First-principles data

Compound & Space group & System & Functional & Softest optical mode frequency at q = 0 (negative if unstable) [cm-1] \\
\hline
Br4 Cl2 Cs2 Te1 & I4/mmm, #139 & in the unit cell of Rb2TeCl2Br4 & PBEsol & 23.92 \\